{"compound": "trigonal Fe3Pt2Ni5", "space_group": "P3m1, #156", "method": "GGA-PBEsol", "energy of formation [eV/atom]": 0.0}
{"compound": "trigonal GaB3N3As", "space_group": "P3m1, #156", "method": "LDA", "energy of formation [eV/atom]": -0.3}
{"compound": "monoclinic ZnPbHg6S8", "space_group": "Pm, #6", "method": "PET-OMAD-S (machine-learned potential)", "energy of formation [eV/atom]": -0.3}
{"compound": "HfZrO6", "space_group": "Pm", "method": "LDA", "remark": "doubtful: it includes the strain energy of another functional's geometry", "energy of formation [eV/atom]": -2.8}
{"compound": "monoclinic NbSnS2Se2", "space_group": "C2/m, #12", "method": "r2SCAN-L", "remark": "doubtful: it includes the strain energy of another functional's geometry", "energy of formation [eV/atom]": -0.7}
{"compound": "tetragonal In2AlS4", "space_group": "I-4, #82", "method": "GGA-PBEsol", "energy of formation [eV/atom]": -0.6}
{"compound": "MoSn4C5", "space_group": "P3m1", "method": "PET-OMat-S (machine-learned potential)", "energy of formation [eV/atom]": 0.8}
{"compound": "MgCdZn2Te4", "space_group": "Amm2", "method": "LAK", "remark": "doubtful: it includes the strain energy of another functional's geometry", "energy of formation [eV/atom]": -0.7}